compound & case & functional & remark & mean static electronic polarizability volume α′ [Å^3] \\
\hline
gaseous RuOCl & name: chlorooxoruthenium & ωB97M-V without VV10//ωB97X-D3(BJ) & not checked against measurements; a ground state's spin is unsure & 8.23 \\
gaseous GeH3(OMe) & name: methoxygermane & ωB97M-V without VV10//ωB97X-D3(BJ) & not checked against measurements & 7.38 \\
gaseous GeH4 & name: germane & ωB97M-V without VV10//ωB97X-D3(BJ) & not checked against measurements & 5.17 \\
gaseous Ta(NtBu)(NEtMe) & name: (tert-butylimido)(ethylmethylamido)tantalum & ωB97M-V without VV10//ωB97X-D3(BJ) & not checked against measurements & 27.0 \\
gaseous Si(nBu)F3 & name: butyltrifluorosilane & ωB97M-V without VV10//ωB97X-D3(BJ) & not checked against measurements & 10.9 \\
gaseous Zr(NEtMe)3 & name: tris(ethylmethylamido)zirconium & ωB97M-V without VV10//ωB97X-D3(BJ) & not checked against measurements & 29.6 \\
gaseous Rh(SiH3)(CO)4 & name: tetracarbonyl(silyl)rhodium & ωB97M-V without VV10//ωB97X-D3(BJ) & not checked against measurements & 18.3 \\
gaseous TaCl5(NHMe2) & name: pentachloro(dimethylamine)tantalum & ωB97M-V without VV10//ωB97X-D3(BJ) & not checked against measurements & 22.5 \\
gaseous Rh(PF3)2 & name: bis(trifluorophosphine)rhodium & ωB97M-V without VV10//ωB97X-D3(BJ) & not checked against measurements & 12.5 \\
gaseous Zn(O2CH)2 & name: bis(formato)zinc & ωB97M-V without VV10//ωB97X-D3(BJ) & not checked against measurements & 8.14 \\
gaseous CH2CHO & name: vinoxy radical & ωB97M-V without VV10//ωB97X-D3(BJ) & not checked against measurements & 4.53 \\
gaseous Ti(MeCp)I3 & name: triiodo(methylcyclopentadienyl)titanium & ωB97M-V without VV10//ωB97X-D3(BJ) & not checked against measurements & 31.0 \\
gaseous SnMe2(iPr) & name: isopropyldimethyltin & ωB97M-V without VV10//ωB97X-D3(BJ) & not checked against measurements & 16.6 \\
gaseous LiCp & name: (cyclopentadienyl)lithium & ωB97M-V without VV10//ωB97X-D3(BJ) & not checked against measurements & 9.85 \\
gaseous Al(iPr) & name: isopropylaluminium & ωB97M-V without VV10//ωB97X-D3(BJ) & not checked against measurements & 12.5 \\
gaseous GaMe2(OSiMe3) & name: dimethyl(trimethylsiloxo)gallium & ωB97M-V without VV10//ωB97X-D3(BJ) & not checked against measurements & 17.6 \\
gaseous SiCl2(OSiH3) & name: dichloro(siloxo)silicon & ωB97M-V without VV10//ωB97X-D3(BJ) & not checked against measurements & 12.4 \\
gaseous HfCp(NH2)3 & name: triamido(cyclopentadienyl)hafnium & ωB97M-V without VV10//ωB97X-D3(BJ) & not checked against measurements & 17.7 \\
gaseous CF3I & name: trifluoroiodomethane & ωB97M-V without VV10//ωB97X-D3(BJ) & not checked against measurements & 7.52 \\
gaseous TaCl5(thf) & name: pentachloro(tetrahydrofuran)tantalum & ωB97M-V without VV10//ωB97X-D3(BJ) & not checked against measurements & 24.9 \\
gaseous SiBrI2 & name: bromodiiodosilyl radical & ωB97M-V without VV10//ωB97X-D3(BJ) & not checked against measurements & 18.3 \\
gaseous SnHBr & name: bromohydridotin & ωB97M-V without VV10//ωB97X-D3(BJ) & not checked against measurements & 10.0 \\
gaseous RhCp(CO)(CNMe) & name: carbonyl(cyclopentadienyl)(methyl isocyanide)rhodium & ωB97M-V without VV10//ωB97X-D3(BJ) & not checked against measurements & 20.9 \\
gaseous ZnEt(CF3) & name: ethyl(trifluoromethyl)zinc & ωB97M-V without VV10//ωB97X-D3(BJ) & not checked against measurements & 9.73 \\